Calculations on Rb₂Sn₂S₃ (space group P2₁/c, no. 14) (temperature: 300) with r2SCAN+rVV10 yield a r2SCAN Boltzmann-transport lattice thermal conductivity κl along the best-conducting direction at 300 K of 0.59 W m-1 K-1, a directionally averaged lattice thermal conductivity κl at 300 K for a monoisotopic composition (Peierls–Boltzmann equation, r2SCAN) of 0.44 W m-1 K-1, a relative weight of four-phonon processes in the scattering of heat-conducting phonons at 300 K (r2SCAN Boltzmann transport) of 18.2 %, a phonon MFP at 50% of cumulative κL at 300 K from the Boltzmann transport equation with r2SCAN of 3.7 nm, a κL along a at 300 K (BTE, r2SCAN) of 0.59 W m-1 K-1 and a lattice contribution to the thermal conductivity along b at 300 K (Boltzmann transport, r2SCAN meta-GGA) of 0.37 W m-1 K-1.